Calculations on tetragonal Rb2CdI2Cl2 (space group I4/mmm, #139) with PBEsol (remark: doubtful: the cell and its end members may not have kept one structure) yield an energy relative to the composition-weighted average of Rb2CdCl4 and Rb2CdI4 in their I4/mmm forms of -33.82 meV atom⁻¹.